| formula | system | functional | ΔE_mix vs. isostructural 2D TaSnS4 and 2D TaSnSe4 [meV/atom] |
|---|---|---|---|
| Ta2Sn2Se7S | sheet | SevenNet-0 (machine-learned potential) | -8.976 |